Computed values

At the PBEsol on r2SCAN geometries level, Ag migration by the vacancy mechanism in ZrN (Fm-3m) (on N's site, paired with a vacancy of N) (remark: not checked against measurements) shows a solute-vacancy binding energy (positive if they attract) of 0.04 eV.
At the r2SCAN + SOC + Boltzmann transport with a constant mean free path level, CsCl-type AlIr (r2SCAN-optimized geometry) (remark: the same calculation in r2SCAN missed its lab check; the mean Hall coefficient's sign depends on the scattering that is assumed) shows an ordinary weak-field Hall coefficient at 295 K (negative if electron-like) of -3.16 ×10⁻¹⁰ m³/C.
At the r2SCAN with a full core hole level, an O atom (neighbours Ga at 1.78 Å (which has 3 O), Zn at 1.96 Å (4 O), Zn at 2.02 Å (4 O); 3.41 Å from the defect) at an O vacancy (charge +2; the missing O was bonded to 1 In, 1 Ga and 2 Zn; nearest metals Zn at 2.4 Å, In at 2.5 Å, Zn at 2.7 Å, Zn at 2.9 Å and Ga at 3.0 Å) in amorphous indium gallium zinc oxide with an atomic ratio of In:Ga:Zn = 1:1:2 (broadening of 1 eV, energy axis shifted so the ZnO peak matches experiment) (remark: not checked against measurements; a learned potential made the glass; includes a lasting rearrangement of the glass) shows a peak cross-section of the O K-edge absorption (1st of 3 peaks) of 0.87 Mb, a peak cross-section of the O K-edge absorption (2nd of 3 peaks) of 0.78 Mb and a peak cross-section of the O K-edge absorption (3rd of 3 peaks) of 0.76 Mb.
According to DFT-PBEsol, Ru_Al-V_Al pair in Al3Ru2 (I4/mmm, #139) (remark: the same calculation in r2SCAN missed its lab check on diffusion in compounds; its lowest form is Ru vacancy plus 2 × Ru on Al's site; a lower path may exist; uses lower magnetic states in which it wasn't relaxed) has a migration barrier (along c) of 2.76 eV, an activation energy of diffusion, formation plus migration (along c, stoichiometric crystal at 300 °C) of 6.08 eV and a saddle-point energy relative to the unreconstructed defect (along c) of 2.36 eV.
At the PBE0-D3(BJ)//ωB97X-D3(BJ) level, the gas-phase dissociative electron attachment e⁻ + IrCl2(NH2) → IrCl(NH2)⁻ + Cl (remark: not checked against measurements) shows a thermochemical threshold energy at 0 K of 1.11 eV.
According to HSE06-D3(BJ)//r2SCAN+rVV10, the reaction O-H* + SiMe3Cl → O-SiMe2Cl* + CH4 (first ligand exchange) on silanol-terminated SiO2(101) in the α-cristobalite structure, α_OH = 4.9 OH/nm² (single silanols only) (cell cross-section 1.63 nm² parallel to the surface) (remark: not checked against measurements; other bonds change too) has a reaction energy (from the separated reactants to the separated products) of -1.54 eV, a reaction energy (from the separated reactants to the adsorbed products, before desorption) of -1.67 eV and a desorption energy of the gaseous product of 0.13 eV.
At the ωB97X-D3(BJ) level, gaseous PdCp(allyl)⁻ (doublet, rearranged, anion of: (allyl)(cyclopentadienyl)palladium) shows a Hirshfeld charge on the Pd atom of 0.49 e and a Hirshfeld spin population on the Pd atom of 0.50.
At the DFT (r2SCAN) level, an O atom (bonded to 2 In and 1 Ga; 3.45 Å from the defect) at an O vacancy holding two H (charge 0; as two H on metals; the missing O was bonded to 2 In and 1 Zn; nearest metals In at 2.0 Å, In at 2.4 Å, Zn at 3.2 Å, Ga at 3.3 Å and Ga at 3.6 Å) in InGaZnO4 (amorphous) (remark: such values missed their lab check; a learned potential made the glass) shows a quadrupole coupling C_Q of ¹⁷O of 6.44 MHz and a field-gradient asymmetry η of 0.30.
At the scalar-relativistic LDA level, a free pair of neutral phosphorus and iodine atoms (lowest-energy state found, with respect to the isolated atoms) (remark: not checked against measurements) shows an interaction energy (2 Å apart) of -1.933 eV and an interaction energy (2.2 Å apart) of -3.195 eV.
At the HSE06 (relaxed in HSE06) + transition-state theory with r2SCAN prefactors level, single hydrogen atom at an oxygen vacancy site in amorphous In-Ga-Zn oxide, cation ratio In:Ga:Zn = 1:3:6 (avg. over sites) (remark: a learned potential made the glass; not checked against measurements) shows a log10 of the lowest-barrier hop's rate per second (charge +1, H moves among the metals, at 100 °C) of -7.0, a log10 of the lowest-barrier hop's rate per second (charge +1, H moves among the metals, at 250 °C) of -1.3 and a log10 of the lowest-barrier hop's rate per second (charge +1, H moves among the metals, at 400 °C) of 1.9.
At the hybrid DFT (HSE06) level, a N_i center in bixbyite In2O3 (remark: a lower state may be missing; a charge may not be stable; the host's gap may be too narrow; this method missed its lab check) shows a transition level above valence band (+2/+1) of 2.08 eV, a transition level below conduction band (+2/+1) of 0.53 eV, a transition level above valence band (+1/0) of 2.21 eV and a transition level below conduction band (+1/0) of 0.39 eV.
According to RPBE//rev-vdW-DF2, CH2CHCHCH2 adsorbed on Ru(10-11) (remark: the same calculation in rev-vdW-DF2 missed its lab check) has an adsorption energy (negative if bound) of -1.27 eV and a formation energy (against CH4(g) and H2(g)) of 3.79 eV.
At the transition-state theory on r2SCAN+rVV10 (no better than guessing on published processes) level, the initial uptake of bis(ethylcyclopentadienyl)ruthenium after the inhibitor trimethoxy(propyl)silane (100 Pa; a layer with a one-molecule gap in each cell wherever it stays) on amorphous WO3 with 4.1 OH per nm² (a model of tungsten's native oxide) versus methylated amorphous SiO2 (a model of SiOCH), with 2.8 Si-CH3 and 1.4 OH per nm² (precursor pressure at the surface 10 Pa) (remark: this method missed its lab check on sticking probabilities; first steps on ideal surfaces, not a film's selectivity; one patch of a glass that a learned potential made; the slab may have a lower form; this approach missed its lab check on selectivity; uptake on SiOCH may be too high; uptake on oxidised W is rough) shows a log10 of the uptake rate on oxidised W over that on SiOCH (250 °C) of 9.8 and a log10 of the uptake rate on oxidised W over that on SiOCH (350 °C) of 8.2.
According to rev-vdW-DF2 on r2SCAN+rVV10 geometries, one NO molecule in H-containing amorphous SiOCN (11 at.% H, simulated as Si40O40N18C10H14) (most stable site in a single supercell, center 3 Å from the nearest unperturbed host atom, shortest guest–host distance d(O–H) = 2.45 Å) (remark: not checked against measurements; the glass is a bond-switching model; the search can miss sites where the gas takes an electron or reacts) has a solution energy (from the free gas, negative if bound) of -0.35 eV.
At the ωB97X-D3(BJ) level, the transition state of the gas-phase oxygen transfer WOCl4 + CO → WCl4 + CO2 (on the S = 1 surface) shows a W-O distance (breaking bond) of 1.93 Å, a W-O Mayer bond order (breaking bond) of 1.06, a C-O distance (forming bond) of 2.17 Å and a C-O Mayer bond order (forming bond) of 0.19.
According to r2SCAN + SOC, SnLuLi (P63mc, #186) (r2SCAN-optimized geometry) has a mean Fermi velocity of 4.66 ×10⁵ m/s.